Simulation summary

Crystal; Case; Functional; Remark; (+4/+2) charge transition level above the VBM of amorphous InGaZn₄O₇ [eV]
an O vacancy with added 2 H near the interface of amorphous Al2O3 on amorphous InGaZn4O7; 0.2 Å into the amorphous InGaZn4O7 from interface 2; r2SCAN; "one site in one model; the passivant doesn't stay bonded at the defect; includes a wider rearrangement of the stack; the same calculation in HSE06 missed its lab check"; 1.24